First-principles data

Calculations on Ag1 Al3 As2 Se2 in P-4m2 with DFT-r2SCAN yield a modulus of rigidity (G) of 27 GPa and a modulus of elasticity of 72 GPa.
With r2SCAN+U, we obtain for Co2 F8 Ni1 in P1 a net magnetic moment μ of 0.00 μB per atom.
Calculations on In1 Mn1 Si1 in P21 with DFT-r2SCAN yield a volume per atom of 17.4 Å3/atom.
With DFT-PBEsol, we obtain for Bi3 O11 Os3 in Pn-3 a ΔH_f of -1.19 eV per atom.
With r2SCAN+U, we obtain for Ac2 Al1 Fe1 O6 in R-3 a weight fraction released as O2 in the first step of 3.8 %.
Calculations on Al1 Ba2 N3 Ni1 in Cmcm with DFT-r2SCAN yield a ΔH_f of -0.78 eV per atom.
Calculations on N1 Rb1 in P4/nmm with DFT-r2SCAN yield a ΔH_f of -0.13 eV per atom.
With r2SCAN+U, we obtain for La2 O5 V1 in P212121 (remark: the magnetic order is undecided) a largest atomic magnetic moment of 0.74 Bohr magnetons, a saturation magnetisation μ_0M_s of 0.11 T and an energy change from FM to the most stable non-FM ordering of 1 meV per magnetic atom.
With r2SCAN+rVV10, we obtain for O5 Sb1 Y2 in P-1 a volumetric mass density of 5.81 g/cm3, an energy relative to the most stable decomposition products of 37 meV atom⁻¹ and an E_coh of 6.32 eV per atom.
With DFT-r2SCAN, we obtain for B2 Ir3 Sc1 in P6/mmm a modulus of rigidity (G) of 149 GPa and a modulus of elasticity of 378 GPa.
With DFT-r2SCAN, we obtain for the Ac5 Rh2(100) surface in C2/c a vacuum work function of 2.45 eV.
With r2SCAN+rVV10, we obtain for Cr2 Rb2 S1 Se2 in C2/m a net magnetic moment μ of 0.00 μB per atom.
With DFT-r2SCAN, we obtain for PuCmFe4 in R-3m a B_0 of 101 GPa.
With r2SCAN+rVV10, we obtain for Bi2 Se5 Si1 in P21/c a volume per atom of 29.0 Å3/atom.
With DFT-PBEsol, we obtain for In7 Si1 in P21/m a ΔH_f of 0.04 eV per atom.
With r2SCANh, we obtain for O7 Ta2 Ti1 in C2/m a net magnetic moment μ of 0.00 μB per atom.